Computed values

## Ca2AlSi [Amm2]
DFT (LDA) results
density of states within about 0.2 eV of the Fermi level: 0.366 states/eV per atom
mean Fermi velocity: 3.880 10⁵ m/s
shear modulus (Hill average): 35.08 GPa
Young's modulus (Hill average): 84.69 GPa
Poisson's ratio (Hill average): 0.207
longitudinal speed of sound in a polycrystal: 6.449 km/s

## Ta3V2Mo3 [Immm], (010) face, 9.0 Å thick
DFT-PBEsol results
density of states within about 0.2 eV of the Fermi level: 0.940 states/eV per atom

## NbIr2Cu [I4/mmm], (100) surface, 5.9 Å film
vdW-DF3-opt1 results
density of states within about 0.2 eV of the Fermi level: 0.966 states/eV per atom

## AuAgIn [I4mm], (110) face, 15.2 Å thick
hybrid DFT (HSE06) results
density of states within about 0.2 eV of the Fermi level: 0.254 states/eV per atom

## Sc5ZrAu4 [P4/mmm], (110) face, 9.3 Å thick
DFT-PBEsol results
density of states within about 0.2 eV of the Fermi level: 1.007 states/eV per atom

## Pt5Ni [P-62m], (10-10) surface, 16.3 Å film
HISS results
remark: doubtful: the run may have ended in a false, metastable or unconverged electronic or spin state
density of states within about 0.2 eV of the Fermi level: 0.456 states/eV per atom
spin polarisation near the Fermi level: -51.24 %
largest spin moment on one atom: 1.557 μB

## Fe4CoAl2 [R-3m], (0001) surface, 11.5 Å film
vdW-DF2 results
density of states within about 0.2 eV of the Fermi level: 0.971 states/eV per atom
spin polarisation near the Fermi level: -23.70 %
largest spin moment on one atom: 2.595 μB

## Nb2Pt, (101) film, about 12 Å thick, with V for the outermost Nb
DFT-PBEsol results
density of states within about 0.2 eV of the Fermi level: 1.148 states/eV per atom
spin polarisation near the Fermi level: 4.52 %
largest spin moment on one atom: 1.663 μB

## BaPdZnAl [R3m], (11-20) face, 8.7 Å thick
r²SCAN+SOC results
remark: doubtful
density of states within about 0.2 eV of the Fermi level: 0.709 states/eV per atom

## La3AuAl3Si2 [P-62m]
mBEEF results
density of states within about 0.2 eV of the Fermi level: 0.443 states/eV per atom

## LaScAgGa [F-43m]
DFT-PBEsol results
density of states within about 0.2 eV of the Fermi level: 1.093 states/eV per atom
mean Fermi velocity: 1.931 10⁵ m/s
shear modulus (Hill average): 18.62 GPa
Young's modulus (Hill average): 51.29 GPa
elastic constant C11: 88.59 GPa
elastic constant C12: 60.53 GPa

## PtPd5GeSi2 [Amm2], (010) face, 22.3 Å thick
v2-sregTM results
density of states within about 0.2 eV of the Fermi level: 0.218 states/eV per atom

## Pd2AuCuSn4 [P-3m1]
hybrid DFT (HSE06) results
remark: doubtful
density of states within about 0.2 eV of the Fermi level: 0.315 states/eV per atom

## FePt4 [R-3m], (10-11) face, 7.1 Å thick
DFT (r2SCAN) results
density of states within about 0.2 eV of the Fermi level: 1.095 states/eV per atom
spin polarisation near the Fermi level: 2.69 %
largest spin moment on one atom: 3.449 μB

## TiCoSi4 [R-3m], (11-20) face, 9.0 Å thick
SCAN+rVV10 results
density of states within about 0.2 eV of the Fermi level: 0.488 states/eV per atom

## NbCo5 [Cmmm]
hybrid DFT (HSE06) results
density of states within about 0.2 eV of the Fermi level: 0.329 states/eV per atom
spin polarisation near the Fermi level: 24.01 %
largest spin moment on one atom: 1.796 μB

## Heusler Rh2CuSn [Fm-3m], (110) surface, 8.7 Å film
DFT (r2SCAN) results
density of states within about 0.2 eV of the Fermi level: 0.681 states/eV per atom

## Au3Zn [P-6m2], (11-20) face, 5.8 Å thick
DFT (LDA) results
remark: doubtful
density of states within about 0.2 eV of the Fermi level: 0.389 states/eV per atom

## SrPd4Si2 [P42/mnm], (001) surface, 7.5 Å film
DFT (LDA) results
density of states within about 0.2 eV of the Fermi level: 0.452 states/eV per atom

## La2RuAlO6 [R-3], (11-20) face, 8.3 Å thick
DFT-PBEsol results
density of states within about 0.2 eV of the Fermi level: 0.423 states/eV per atom
spin polarisation near the Fermi level: -92.98 %
largest spin moment on one atom: 0.599 μB

## SrScHfPt2 [I-4m2], (100) surface, 6.8 Å film
DFT-PBEsol results
density of states within about 0.2 eV of the Fermi level: 0.937 states/eV per atom

## Rh2In2Sn [P4/mbm], (100) face, 10.6 Å thick
DFT (r2SCAN) results
density of states within about 0.2 eV of the Fermi level: 0.559 states/eV per atom

## ZrIr2Si [Cmcm], (001) surface, 6.9 Å film
vdW-DF results
density of states within about 0.2 eV of the Fermi level: 0.767 states/eV per atom

## LiAg3Ru2O6 [C2/m], (010) face, 4.4 Å thick
DFT-PBEsol results
density of states within about 0.2 eV of the Fermi level: 0.327 states/eV per atom
spin polarisation near the Fermi level: 23.00 %
largest spin moment on one atom: 0.344 μB

## ErOs2Si2 [I4/mmm]
PBEsol+SOC results
density of states within about 0.2 eV of the Fermi level: 1.704 states/eV per atom
largest spin moment on one atom: 2.431 μB
largest orbital moment on one atom, in size: 3.762 μB
experimental value: ordered moment = 8.24 μB (for Er)

## Pt7Sn3 [C2/m], (100) face, 22.8 Å thick
N12 results
density of states within about 0.2 eV of the Fermi level: 0.303 states/eV per atom

## Nb2W2Mo [Fmm2], (010) face, 4.5 Å thick
DFT-PBEsol results
density of states within about 0.2 eV of the Fermi level: 1.157 states/eV per atom

## Hf2TiIrO8, (010) film, film thickness ca. 10 Å, Miller indices {110} referred to the underlying tetragonal lattice
DFT (LDA) results
remark: doubtful: the smearing may have much effect on the result
density of states within about 0.2 eV of the Fermi level: 0.461 states/eV per atom
spin polarisation near the Fermi level: -18.75 %
largest spin moment on one atom: 0.241 μB

## V [Pm-3n], (001) face, 11.2 Å thick
MS-PBEl results
density of states within about 0.2 eV of the Fermi level: 1.426 states/eV per atom

## Pd5Ni [P4/mmm], (110) face, 3.8 Å thick
hybrid DFT (HSE06) results
remark: doubtful
density of states within about 0.2 eV of the Fermi level: 0.359 states/eV per atom
spin polarisation near the Fermi level: -51.33 %

## rutile-type PdF2 [P4_2/mnm], (001) face, 8.7 Å thick
DFT (r2SCAN) results
density of states within about 0.2 eV of the Fermi level: 0.722 states/eV per atom

## Ta7Mo [I4/mmm], (100) surface, 11.5 Å film
hybrid DFT (HSE06) results
density of states within about 0.2 eV of the Fermi level: 0.928 states/eV per atom